Computed values

## m-HfO₂, La–Lu defect pair (La_Hf–Lu_Hf), charge -1, spin 1/2, about C1 symmetry, nucleus: Hf with 7 O at 2.03 to 2.30 Å, 3.97 Å from the atom with the most spin
HSE06 results
remark: this charge is never the stable one; the isotropic part lacks core polarization
smallest-magnitude principal value of the ¹⁷⁷Hf hyperfine tensor: 3.45 MHz
¹⁷⁷Hf HFC principal value Aii (second largest in magnitude): 3.53 MHz
¹⁷⁷Hf A-tensor eigenvalue of largest magnitude: 12.9 MHz